Computed values

## AgAlHg2SSe3 in Cm
r²SCAN results
softest optical mode frequency at q = 0 (negative if unstable): 19.16 1/cm

## C2O6SrZn in R-3
r²SCAN results
remark: without LO-TO splitting
ω_max(Γ): 1420 1/cm

## ordered CsBr0.75I0.25 in Cmmm
HSE results
effective mass of electrons: 0.38 m_e

## CaIn2O6Sn in R3, under an applied pressure of 12 GPa
HSE results
softest optical mode frequency at q = 0 (negative if unstable): 144.7 1/cm

## MnO in P63mc, on the lattice of CdO
r²SCAN results
net magnetic moment μ: 2.50 μB per atom

## CrAl2ScN in P4/mmm
HSE results
remark: doubtful: it relaxed to a cell whose proportions differ from the given one's by over 8%
B0: 106 GPa

## LuNbO4 in F-43m
BEEF-vdW results
mean atomic volume: 31.7 A^3/atom

## F6LiRu in P312, +2.4% isotropic strain within the (0001) plane
r²SCAN results
mean atomic volume: 12.2 A^3/atom